crystal	symmetry	system	functional	remark	result
rhombohedral CaScS2	R-3m	-	DFT (LDA)	-	N(E) within ~0.4 eV of E_F 0.421 states/eV per atom
cubic Cu3CoSe4	P-43m	-	DFT-PBEsol	-	N(E) within ~0.4 eV of E_F 0.802 states/eV per atom; near-E_F spin polarization -3.50 %; largest local spin magnetic moment μ_spin 1.297 μB; MCA energy (positive for easy-axis anisotropy) 0.000 meV per atom; volumetric magnetocrystalline anisotropy K_mc (positive for easy axis, negative for easy plane) 0.000 MJ/m³; element-resolved orbital moment for the most magnetic element 0.117 μB
SrNiSi3	I4mm	Ge substituting for Si (5-fold site), 1 in 27	DFT (r2SCAN)	-	lattice parameter a 4.178 Å; c-axis lattice parameter 9.796 Å; mean dopant–neighbour distance over the 5 closest atoms 2.598 Å; volumetric strain based on volume per atom 0.425 %
ordered GaSe0.5S0.5	-	neutral sulfur on the gallium site (next to 1 Ga, 2 S and 1 Se) in a sheet, 32-atom supercell	vdW-DF2	-	total magnetic moment per cell 1 μB; largest local spin magnetic moment μ_spin 0.354 μB
hexagonal SrTiSn3	P6_3/mmc	substitutional vanadium impurity at the titanium site, substituted fraction x = 1/6	hybrid DFT (HSE06)	-	ΔE_sub 0.50 eV
cubic Fe3Ge	Fm-3m	substitutional silver impurity at the germanium site, substituted fraction x = 1/8	PBEsol+DMFT	-	largest local d moment surviving at long times in the paramagnet 2.421 μB; largest instantaneous d-electron local moment 2.662 μB
cubic YPo	Fm-3m	(001) surface, 12.5 Å thick layer	HISS	-	work function Φ 3.27 eV
Sc7TaPt2Pd4Zn2	Cm	close pair	DFT-PBEsol	doubtful: the cells may differ in a second way, such as a distortion that only some of them made, so their differences needn't come from the stated change	pair binding energy (negative = bound) -0.250 eV
MoMnAs	-	(110) film, about 8 Å thick (on the ordered crystal's own axes), with Cr for the outermost Mn	DFT-PBEsol	-	work function Φ 4.20 eV
Zn3Cd5SeTe7	Pmm2	-	hybrid DFT (HSE06)	-	onset of the high-absorption region (α ≥ 10/μm) 2.896 eV; reflectivity R(λ = 589 nm) 25.30 %; optical constant n at 589 nm 3.014
cubic GdAuCu4	F-43m	neutral copper on the gold site, 24-atom supercell	DFT-PBEsol	-	average nearest-neighbor outward relaxation at the defect site -0.018 Å; largest host-atom relaxation distance 0.020 Å
orthorhombic Pt13Ag3	Amm2	-	HISS	-	N(E) within ~0.4 eV of E_F 0.768 states/eV per atom
rhombohedral Ta2NbWC3	R3m	substitutional chromium impurity at the niobium site, substituted fraction x = 1/4	DFT-PBEsol	-	ΔE_sub 2.00 eV
hexagonal WAl5	P6_322	substitutional niobium impurity at the tungsten site, substituted fraction x = 1/6	DFT-PBEsol	-	ΔE_sub -0.55 eV
monoclinic ordered Cd0.25Hg0.25Zn0.5S	Pm	substitutional copper impurity at the cadmium site, substituted fraction x = 1/4	hybrid DFT (HSE06)	-	calculated largest gap near E_F 0.843 eV; total magnetic moment per cell 1 μB; largest local spin magnetic moment μ_spin 0.491 μB
monoclinic Ge7C	Pm	-	r2SCAN+rVV10	-	N(E) within ~0.4 eV of E_F 0.095 states/eV per atom
tetragonal LaFeIrSi2	I-4m2	(100) surface, 6.1 Å thick layer	DFT-PBEsol	doubtful	N(E) within ~0.2 eV of E_F 0.759 states/eV per atom; near-E_F spin polarization -19.88 %; largest local spin magnetic moment μ_spin 2.010 μB
trigonal SrZn2Sb2O8	P-3	-	optB88-vdW	doubtful	directional harmonic mean hole mass ⟨1/m_h*⟩⁻¹ 5.672 m0
MgCdSSe	Cm	neutral Se-on-S antisite (next to 2 Cd and 2 Mg), 36-atom cell	LAK	-	calculated largest gap near E_F 2.520 eV; calculated energy gap between occupied and unoccupied states 2.520 eV
triclinic Ni12AlAgCu2	P-1	-	hybrid DFT (HSE06)	doubtful: it includes the strain energy of another functional's geometry	ΔH_f -0.06 eV per atom
TiSiSb	-	film with its surfaces parallel to the (100) planes, slab thickness of about 9 Å, indexed in the ordered cell, Ti atoms nearest the surface replaced with V	DFT-PBEsol	-	work function Φ 4.57 eV
tetragonal Ta5W4Al	P4/mmm	(110) surface, 9.2 Å thick layer	DFT-PBEsol	doubtful	N(E) within ~0.2 eV of E_F 0.733 states/eV per atom
tetragonal Ti2In5	P4/mbm	(100) surface, 14.9 Å thick layer	PET-OMat-S (machine-learned potential)	-	surface formation energy 0.99 J m-2
rhombohedral Mo7Cr	R-3m	substitutional tungsten impurity at the chromium site, substituted fraction x = 1/4	DFT (r2SCAN)	-	N(E) within ~0.4 eV of E_F 0.653 states/eV per atom